{"formula": "orthorhombic ReTmNa2N4", "sg": "Pmn2_1, no. 31", "xc": "r2SCAN", "valence-band separation Ev1 − Ev2 [eV]": 0.00}
{"formula": "monoclinic MnCuTlTe2Se", "sg": "P2_1/m, no. 11", "xc": "r²SCAN+rVV10", "magnitude of the Mn spin magnetic moment with spin-orbit coupling [Bohr magnetons]": 3.75, "magnitude of the Te spin magnetic moment with spin-orbit coupling [Bohr magnetons]": 0.11, "total spin moment M_spin with spin–orbit coupling (SOC) [μB per formula unit]": 3.40}
{"formula": "rhombohedral Pd6Ba2BP", "sg": "R-3m, no. 166", "xc": "r2SCAN", "interband part of Im ε(ω) at a photon energy of 3 eV": 9.5, "interband part of Im ε(ω) at a photon energy of 5 eV": 5.8}
{"formula": "tetragonal Tl3Tb5", "sg": "I4/mcm, no. 140", "xc": "r2SCAN", "D(EF) [per eV per atom]": 0.61}
{"formula": "monoclinic Cs2FeC2O6", "sg": "C2/m, no. 12", "xc": "r²SCAN+U shifted to the HSE06 gap", "refractive index at 589 nm normal to the ab plane": 1.62, "RI at 589 nm (along a)": 1.77, "index of refraction along b at a wavelength of 589 nm": 1.78}
{"formula": "monoclinic Bi3Se5O14F", "sg": "P2_1, no. 4", "xc": "r2SCAN", "principal EFG component Vzz at the F site [×10²¹ V/m²]": 9.68, "quadrupole asymmetry parameter for fluorine": 0.26}
{"formula": "tetragonal GaZn2Pt4Ti", "sg": "P4/mmm, no. 123", "xc": "r2SCAN", "Re εr at 633 nm wavelength": 3.6, "imaginary relative permittivity (2nk) at 633 nm": 19}
{"formula": "monoclinic CrY2Na3O6", "sg": "C2/m, no. 12", "xc": "r²SCAN+U shifted to the HSE06 gap", "refractive index at 589 nm normal to the ab plane": 1.79, "RI at 589 nm (along a)": 1.89, "index of refraction along b at a wavelength of 589 nm": 1.89}
{"formula": "orthorhombic YBaLiTe3", "sg": "Cmcm, no. 63", "xc": "r²SCAN+rVV10", "ΔHf [eV atom⁻¹]": -1.75}
{"formula": "monoclinic K(UO2)2(C2O4)2(OH)·2H2O", "sg": "P2_1/m, no. 11", "xc": "HSE06", "theoretical energy band gap [eV]": 4.33}
{"formula": "Laves phase Fe3U2Ge", "xc": "r2SCAN", "Re εr at 633 nm wavelength": -2.8, "imaginary relative permittivity (2nk) at 633 nm": 30}
{"formula": "orthorhombic Ga2CoSr", "sg": "Cmcm, no. 63", "xc": "r2SCAN", "mean atoms-in-molecules (AIM) charge on Sr [e]": 1.33, "mean atoms-in-molecules (AIM) charge on Co [e]": -0.53, "mean atoms-in-molecules (AIM) charge on Ga [e]": -0.40}
{"formula": "orthorhombic NbCuTl2S4", "sg": "Fddd, no. 70", "xc": "r²SCAN+rVV10", "average volume per atom [Å³ per atom]": 25.3}
{"formula": "monoclinic VNpBa2S6", "sg": "C2/m, no. 12", "xc": "r2SCAN", "ΔHf [eV atom⁻¹]": -1.85}
{"formula": "tetragonal GaNi5P", "sg": "P4/mmm, no. 123", "xc": "r2SCAN", "CIELAB lightness L*": 82, "color coordinate a*": -1, "CIELAB b*": 5, "CIELAB chroma": 5}
{"formula": "La2Pd4AuP3", "sg": "P-4m2", "xc": "r2SCAN", "DOS at the Fermi level (SOC included) [per eV per atom]": 0.48}